First-principles data

non-crystalline InGaZnO4, O atom (bonded to 2 In and 1 Ga at 1.86 to 2.11 Å), quenched, defect-free, sample ID 6 / LAK on r2SCAN geometries (remark: such values missed their lab check; a learned potential made the glass) / nuclear quadrupole coupling constant C_Q of ¹⁷O 5.46 MHz